Q: What does harmonic transition-state theory on rev-vdW-DF2 give for MoO<sub>2</sub>Cl<sub>2</sub>(a) → MoO<sub>2</sub>Cl(a) + Cl(a) on the Mo(110) surface with a preadsorbed oxygen density of 6.2 atoms/nm² (1.12 nm² cell) (remark: this method missed its lab check on clean surfaces' barriers; the layer rearranges into a higher form than its reference, and a lower one may exist; an adsorbed state may be short-lived; it may split as it lands; no saddle, and the path may rise further; may be too fast, as any rise to the separated fragments isn't counted)?
A: The decadic logarithm of the forward rate coefficient in s⁻¹ at 200 °C is 12.3, the decadic logarithm of the forward rate coefficient in s⁻¹ at 300 °C is 12.4 and the decadic logarithm of the forward rate coefficient in s⁻¹ at 400 °C is 12.4.

Task: estimate the harmonic transition-state theory on optB88-vdW//rev-vdW-DF2 result for the reaction SiBrI3* → SiI3* + Br* on Si-terminated Mo3Si(110) (remark: the same calculation in rev-vdW-DF2 missed its lab check on barriers; it probably has a faster way to split; no saddle was found on the path).
Answer: decadic logarithm of the forward rate coefficient in s⁻¹ at 200 °C 8.9, decadic logarithm of the forward rate coefficient in s⁻¹ at 300 °C 9.8, decadic logarithm of the forward rate coefficient in s⁻¹ at 400 °C 10.4, common logarithm of the rate constant of the back reaction in s⁻¹ per site, at 300 °C and unit coverages 6.0 and log₁₀ of the surface reaction probability per collision from the gas phase at 300 °C 0.0

Q: What does harmonic transition-state theory on RPBE//rev-vdW-DF2 give for decomposition of adsorbed CCHCHCHCC to adsorbed CCHCHCHC and adsorbed atomic carbon on the Ru(0001) surface?
A: The decadic logarithm of the forward rate coefficient in s⁻¹ at 200 °C is 6.6, the decadic logarithm of the forward rate coefficient in s⁻¹ at 300 °C is 7.8, the decadic logarithm of the forward rate coefficient in s⁻¹ at 400 °C is 8.6 and the common logarithm of the rate constant of the back reaction in s⁻¹ per site, at 300 °C and unit coverages is 1.7.

Task: estimate the harmonic transition-state theory on optB88-vdW//rev-vdW-DF2 result for the elementary step NCCHO* + * → HCO* + CN* on Cu(111) (remark: the same calculation in rev-vdW-DF2 missed its lab check on barriers).
Answer: decadic logarithm of the forward rate coefficient in s⁻¹ at 200 °C 5.0, decadic logarithm of the forward rate coefficient in s⁻¹ at 300 °C 6.4, decadic logarithm of the forward rate coefficient in s⁻¹ at 400 °C 7.4, common logarithm of the rate constant of the back reaction in s⁻¹ per site, at 300 °C and unit coverages 5.4 and log₁₀ of the surface reaction probability per collision from the gas phase at 300 °C -4.9

Task: estimate the harmonic transition-state theory on optB88-vdW//rev-vdW-DF2 result for the reaction CNH2* → NH2* + C* on Si-terminated hexagonal MoSi2(10-11) (remark: the same calculation in rev-vdW-DF2 missed its lab check on barriers).
Answer: decadic logarithm of the forward rate coefficient in s⁻¹ at 200 °C -0.7, decadic logarithm of the forward rate coefficient in s⁻¹ at 300 °C 1.6, decadic logarithm of the forward rate coefficient in s⁻¹ at 400 °C 3.2 and common logarithm of the rate constant of the back reaction in s⁻¹ per site, at 300 °C and unit coverages -6.8

Task: estimate the harmonic transition-state theory on optB88-vdW//rev-vdW-DF2 result for the reaction Ir(EtCp)(chd)* → Ir(chd)* + (EtCp)* on Ir(211) (chd: 1,3-cyclohexadiene) (remark: the same calculation in rev-vdW-DF2 missed its lab check on barriers).
Answer: decadic logarithm of the forward rate coefficient in s⁻¹ at 200 °C 12.0, decadic logarithm of the forward rate coefficient in s⁻¹ at 300 °C 12.1, decadic logarithm of the forward rate coefficient in s⁻¹ at 400 °C 12.3, common logarithm of the rate constant of the back reaction in s⁻¹ per site, at 300 °C and unit coverages -0.2 and log₁₀ of the surface reaction probability per collision from the gas phase at 300 °C 0.0

Task: estimate the harmonic transition-state theory on r2SCAN+rVV10//rev-vdW-DF2 result for the reaction CH2C(CH)N* → CHC(CH)N* + H* on Si-terminated CoSi2(111) (remark: the same calculation in rev-vdW-DF2 missed its lab check on barriers).
Answer: decadic logarithm of the forward rate coefficient in s⁻¹ at 200 °C 4.7, decadic logarithm of the forward rate coefficient in s⁻¹ at 300 °C 6.2, decadic logarithm of the forward rate coefficient in s⁻¹ at 400 °C 7.3 and common logarithm of the rate constant of the back reaction in s⁻¹ per site, at 300 °C and unit coverages 8.7

Q: What does harmonic transition-state theory on r2SCAN+rVV10//rev-vdW-DF2 give for the reaction Rh(cod)(Cp)* → Rh(Cp)* + cod* on Rh(111) precovered with 5.7 NH per nm² (1.57 nm² cell, cod: 1,5-cyclooctadiene) (remark: the same calculation in rev-vdW-DF2 missed its lab check on clean surfaces' barriers; DFT didn't follow the whole path; the slab's lower magnetic state isn't used; may be too fast, as any rise to the separated fragments isn't counted)?
A: The decadic logarithm of the forward rate coefficient in s⁻¹ at 200 °C is -12.3, the decadic logarithm of the forward rate coefficient in s⁻¹ at 300 °C is -7.8, the decadic logarithm of the forward rate coefficient in s⁻¹ at 400 °C is -4.6 and the log₁₀ of the reaction probability per gas-surface collision at 300 °C, without blocking by the layer is -15.0.

Q: What does harmonic transition-state theory on optB88-vdW//rev-vdW-DF2 give for the reaction C2H4* → 2 CH2* on N-terminated ε-TaN(10-11) (remark: the same calculation in rev-vdW-DF2 missed its lab check on barriers)?
A: The decadic logarithm of the forward rate coefficient in s⁻¹ at 200 °C is -2.6, the decadic logarithm of the forward rate coefficient in s⁻¹ at 300 °C is 0.1, the decadic logarithm of the forward rate coefficient in s⁻¹ at 400 °C is 2.1, the common logarithm of the rate constant of the back reaction in s⁻¹ per site, at 300 °C and unit coverages is -3.5 and the log₁₀ of the surface reaction probability per collision from the gas phase at 300 °C is 0.0.

Task: estimate the harmonic transition-state theory on optB88-vdW//rev-vdW-DF2 result for the reaction TiCpCl3* + AlH(CH3)2* → TiCpCl2* + AlH(CH3)2Cl* on Al-terminated γ-TiAl(110) (remark: the same calculation in rev-vdW-DF2 missed its lab check on barriers; DFT didn't follow the whole path).
Answer: log10 k<sub>fwd</sub> (s⁻¹ per site, unit coverages) at 200 °C 7.5, log10 k<sub>fwd</sub> (s⁻¹ per site, unit coverages) at 300 °C 8.2 and log10 k<sub>fwd</sub> (s⁻¹ per site, unit coverages) at 400 °C 8.7

Q: What does harmonic transition-state theory on RPBE//rev-vdW-DF2 give for the dissociation of adsorbed MoO<sub>2</sub>(NH<sub>2</sub>)Br<sub>2</sub> into adsorbed MoO<sub>2</sub>(NH<sub>2</sub>)Br and Br on Mo/N-terminated β-Mo<sub>2</sub>N(001)?
A: The decadic logarithm of the forward rate coefficient in s⁻¹ at 200 °C is 11.9, the decadic logarithm of the forward rate coefficient in s⁻¹ at 300 °C is 12.0, the decadic logarithm of the forward rate coefficient in s⁻¹ at 400 °C is 12.1 and the common logarithm of the rate constant of the back reaction in s⁻¹ per site, at 300 °C and unit coverages is 3.0.

Q: What does harmonic transition-state theory on rev-vdW-DF2 give for I elimination from cyclo[C(CH<sub>3</sub>)(SiI<sub>2</sub>)CHCHCHCH]* to give cyclo[C(CH<sub>3</sub>)(SiI)CHCHCHCH]* + I* on the Si-terminated (011) face of PtSi (b < a < c) (remark: this method missed its lab check on barriers; the saddle has no imaginary mode on a rigid slab)?
A: The decadic logarithm of the forward rate coefficient in s⁻¹ at 200 °C is 6.7, the decadic logarithm of the forward rate coefficient in s⁻¹ at 300 °C is 7.7, the decadic logarithm of the forward rate coefficient in s⁻¹ at 400 °C is 8.5 and the common logarithm of the rate constant of the back reaction in s⁻¹ per site, at 300 °C and unit coverages is 6.1.